First-principles data

binary-encounter-Bethe (BEB) theory on G0W0 levels//ωB97X-D3(BJ) gives gaseous HfF3(NH3) (name: amminetrifluorohafnium) (remark: not checked against measurements) a total EI cross section (8 eV) of 0.235 Å², a total EI cross section (10 eV) of 0.605 Å², a total EI cross section (12 eV) of 0.907 Å², a total EI cross section (15 eV) of 1.45 Å², a total EI cross section (20 eV) of 3.44 Å² and a total EI cross section (30 eV) of 6.59 Å².
binary-encounter-Bethe (BEB) theory on G0W0 levels//ωB97X-D3(BJ) predicts that gaseous Mo(NtBu)(NH2)2 (name: diamido(tert-butylimido)molybdenum) (remark: not checked against measurements; a ground state's spin is unsure) has a total EI cross section (8 eV) of 0.708 Å², a total EI cross section (10 eV) of 1.54 Å², a total EI cross section (12 eV) of 3.01 Å², a total EI cross section (15 eV) of 6.00 Å², a total EI cross section (20 eV) of 11.8 Å² and a total EI cross section (30 eV) of 19.6 Å².
binary-encounter-Bethe (BEB) theory on G0W0 levels//ωB97X-D3(BJ) predicts that gaseous SiMe2Et (name: ethyldimethylsilicon) (remark: not checked against measurements) has a total EI cross section (8 eV) of 0.0904 Å², a total EI cross section (10 eV) of 0.463 Å², a total EI cross section (12 eV) of 1.07 Å², a total EI cross section (15 eV) of 2.74 Å², a total EI cross section (20 eV) of 6.71 Å² and a total EI cross section (30 eV) of 12.1 Å².
binary-encounter-Bethe (BEB) theory on Hartree-Fock orbitals with an ωB97M-V threshold predicts that gaseous Ni(PMe3) (name: (trimethylphosphine)nickel) (remark: not checked against measurements; its ionization threshold is unsure; a ground state's spin is unsure) has a total EI cross section (8 eV) of 1.36 Å², a total EI cross section (10 eV) of 2.27 Å², a total EI cross section (12 eV) of 3.00 Å², a total EI cross section (15 eV) of 4.29 Å², a total EI cross section (20 eV) of 7.24 Å² and a total EI cross section (30 eV) of 11.9 Å².
binary-encounter-Bethe (BEB) theory on G0W0 levels//ωB97X-D3(BJ) gives gaseous TiO(OH) (name: hydroxooxotitanium) (remark: not checked against measurements) a total EI cross section (8 eV) of 0.0195 Å², a total EI cross section (10 eV) of 0.134 Å², a total EI cross section (12 eV) of 0.556 Å², a total EI cross section (15 eV) of 1.72 Å², a total EI cross section (20 eV) of 3.43 Å² and a total EI cross section (30 eV) of 5.62 Å².
binary-encounter-Bethe (BEB) theory on G0W0 levels//ωB97X-D3(BJ) gives gaseous WCl(OH) (name: chloro(hydroxo)tungsten) (remark: not checked against measurements; a ground state's spin is unsure) a total EI cross section (8 eV) of 0.168 Å², a total EI cross section (10 eV) of 0.894 Å², a total EI cross section (12 eV) of 1.72 Å², a total EI cross section (15 eV) of 3.38 Å², a total EI cross section (20 eV) of 6.02 Å² and a total EI cross section (30 eV) of 9.20 Å².
binary-encounter-Bethe (BEB) theory on G0W0 levels//ωB97X-D3(BJ) predicts that gaseous SrI (name: strontium monoiodide) (remark: not checked against measurements) has a total EI cross section (8 eV) of 1.42 Å², a total EI cross section (10 eV) of 2.99 Å², a total EI cross section (12 eV) of 5.16 Å², a total EI cross section (15 eV) of 7.61 Å², a total EI cross section (20 eV) of 10.0 Å² and a total EI cross section (30 eV) of 12.0 Å².
binary-encounter-Bethe (BEB) theory on G0W0 levels//ωB97X-D3(BJ) gives gaseous RhH(PF3) (name: hydrido(trifluorophosphine)rhodium) (remark: not checked against measurements) a total EI cross section (8 eV) of 0.00690 Å², a total EI cross section (10 eV) of 0.506 Å², a total EI cross section (12 eV) of 1.36 Å², a total EI cross section (15 eV) of 2.74 Å², a total EI cross section (20 eV) of 5.14 Å² and a total EI cross section (30 eV) of 8.97 Å².
binary-encounter-Bethe (BEB) theory on G0W0 levels//ωB97X-D3(BJ) gives gaseous CoCp(chd) (name: (1,3-cyclohexadiene)(cyclopentadienyl)cobalt) (remark: not checked against measurements) a total EI cross section (8 eV) of 0.182 Å², a total EI cross section (10 eV) of 1.22 Å², a total EI cross section (12 eV) of 2.65 Å², a total EI cross section (15 eV) of 5.97 Å², a total EI cross section (20 eV) of 12.4 Å² and a total EI cross section (30 eV) of 22.1 Å².
binary-encounter-Bethe (BEB) theory on G0W0 levels//ωB97X-D3(BJ) predicts that gaseous Rh(dmae)2 (name: bis(2-dimethylaminoethoxo)rhodium) (remark: not checked against measurements) has a total EI cross section (8 eV) of 0.394 Å², a total EI cross section (10 eV) of 1.84 Å², a total EI cross section (12 eV) of 3.90 Å², a total EI cross section (15 eV) of 8.01 Å², a total EI cross section (20 eV) of 16.5 Å² and a total EI cross section (30 eV) of 28.7 Å².
binary-encounter-Bethe (BEB) theory on G0W0 levels//ωB97X-D3(BJ) predicts that gaseous InH(OiPr) (name: hydrido(isopropoxo)indium) (remark: not checked against measurements) has a total EI cross section (8 eV) of 0.0218 Å², a total EI cross section (10 eV) of 0.334 Å², a total EI cross section (12 eV) of 0.985 Å², a total EI cross section (15 eV) of 2.59 Å², a total EI cross section (20 eV) of 5.94 Å² and a total EI cross section (30 eV) of 10.7 Å².
binary-encounter-Bethe (BEB) theory on G0W0 levels//ωB97X-D3(BJ) predicts that gaseous Ta(NtBu)F (name: (tert-butylimido)fluorotantalum) (remark: not checked against measurements; spin-contaminated) has a total EI cross section (8 eV) of 0.225 Å², a total EI cross section (10 eV) of 0.944 Å², a total EI cross section (12 eV) of 2.00 Å², a total EI cross section (15 eV) of 4.14 Å², a total EI cross section (20 eV) of 8.64 Å² and a total EI cross section (30 eV) of 14.8 Å².